We ran r2SCAN on Mo₁₃Ta₃ (Amm2, No. 38) and found that its unscreened Drude plasma frequency ħω_p is 6.62 eV, its lowest of the three principal unscreened plasma energies is 6.55 eV, its lowest plasmon energy ħω_pl is 11.05 eV, its negative of the ratio of the real to the imaginary part of the permittivity at 633 nm is 0.02, its total solar absorptance of an opaque surface is 34 % and its T_vis of a 10 nm film is 14 %.